TASK run on ordered InP0.625As0.375 (P3m1), neutral vacant In site (site 2 of 8), 48-atom supercell (remark: doubtful: the moment doesn't fit the electron count, so bands are partly filled on this k-mesh) finished: net spin moment of the cell = 2.013 μB, largest spin moment on one atom = 0.365 μB
DFT (r2SCAN) run on Cu4Ga3AlO8 (P2/m), neutral vacant Ga site (site 1 of 3), 32-atom supercell finished: net spin moment of the cell = 3 μB, largest spin moment on one atom = 0.231 μB
DFT (PBEsol) run on LaCrP2O8 (P-3), Sn substituting for P, 1 in 6 finished: net spin moment of the cell = 8 μB, largest spin moment on one atom = 2.170 μB
DFT (r2SCAN) run on TiPbO4 (I41md), neutral vacant Ti site, 24-atom supercell (remark: doubtful: the cell's symmetry or starting geometry may have kept it from a lower structure) finished: net spin moment of the cell = 4 μB
sX-LDA run on rinneite (K3NaFeCl6), Rb dopant on a K site, site fraction 1/12 finished: net spin moment of the cell = 16 μB, largest spin moment on one atom = 3.807 μB
DFT (r2SCAN) run on CuNb2O6 (P-1), Fe substituting for Cu, 1 in 4 (remark: not the ground state) finished: net spin moment of the cell = 7 μB, largest spin moment on one atom = 4.057 μB
optB88-vdW run on BiFeAl2O6 (R3), neutral vacant O site (4-fold site), 40-atom supercell (remark: not the ground state) finished: net spin moment of the cell = 18 μB, largest spin moment on one atom = 3.908 μB
DSH run on cinnabar (HgS), Re dopant on a Hg site, site fraction 1/12 finished: net spin moment of the cell = 1 μB, largest spin moment on one atom = 0.994 μB
DFT (PBEsol) run on Hf2PtS6 (P-3m1), I substituting for S (site 3 of 3), 1 in 24 (remark: doubtful) finished: net spin moment of the cell = 0.237 μB, largest spin moment on one atom = 0.060 μB
r2SCAN+rVV10 run on Cs2CoS2F (P-3m1), neutral S vacancy, 24-atom cell (remark: doubtful) finished: net spin moment of the cell = 2 μB, largest spin moment on one atom = 0.752 μB
hybrid DFT (HSE06) run on wurtzite BeO (P63mc), Ni substituting for Be, 1 in 36 finished: net spin moment of the cell = 2 μB, largest spin moment on one atom = 1.680 μB
r2SCAN+rVV10 run on SnSSe, Sb dopant on a S site in a sheet, site fraction 1/12 finished: net spin moment of the cell = 1 μB, largest spin moment on one atom = 0.348 μB